According to r²SCAN, monoclinic Sc6Mg6ReAu11Sn12 in #6 has a Young's modulus of 93 GPa. At the r²SCAN level, tetragonal NbMnSb in #129 shows a Young's modulus of 81 GPa. At the r2SCAN+U level, RbK6Mo3O13 in P-1 shows a Young's modulus of 30 GPa. At the r2SCAN+rVV10 level, monoclinic Mg3Zn12AlOF31 in #8 shows a Young's modulus of 106 GPa. At the r²SCAN level, La2ScGaO6 in P21/c shows a Young's modulus of 218 GPa. According to r2SCAN+rVV10, monoclinic GdBi18Sb5Se36 in #6 has a Young's modulus of 29 GPa. At the r²SCAN level, monoclinic Tb5ZrN6 in #12 shows a Young's modulus of 330 GPa. According to r2SCAN+rVV10, PtSb2(PO4)2(P2O7)2 in R-3 has a Young's modulus of 117 GPa. At the r²SCAN level, Sr12GdBi10Cu12ScS36 in Pm shows a Young's modulus of 71 GPa. At the r2SCAN+U level, triclinic Y5W4Mo2O26 in #2 shows a Young's modulus of 87 GPa.